DFT results

- bare GaAs(110) + 5.9 Cl/nm², recoil ejection of GaCl from the surface, outward-normal kick to the whole GaCl group, 2 Ga-As and 1 Ga-Cl bonds to the surface, Ga 1.95 Å below the highest atom, 1.35 nm² cell, 0 K: r²SCAN molecular dynamics (remark: not checked against measurements) outward translational energy of desorbed GaCl (estimated, 4.296 eV recoil) 0.23 eV, outward translational energy of desorbed GaCl (estimated, 4.828 eV recoil) 0.84 eV